Calculated properties

## CH₃CH₂OH(ads) → CH₂CH₂OH(ads) + H(ads) on Ir(111) at a Cl precoverage of 7.8 nm⁻², 1.03 nm² cell
r2SCAN+rVV10//rev-vdW-DF2 results
remark: the same calculation in rev-vdW-DF2 missed its lab check on clean surfaces' barriers; the barrier may be too high, as the path starts above the reactants' lowest state; the search may have missed a lower arrangement of the layer
energy of the activated complex relative to the reactant in the gas phase: 0.44 eV
TS energy shift, covered minus clean surface, gas-referenced: 0.89 eV